Computed values

Task: estimate the r2SCAN meta-GGA result for the neutral Ni vacancy in cubic Ni4PdTi (space group F-43m, cubic) (supercell size: 24 atoms, reference: pure elements).
Answer: E_f 1.24 eV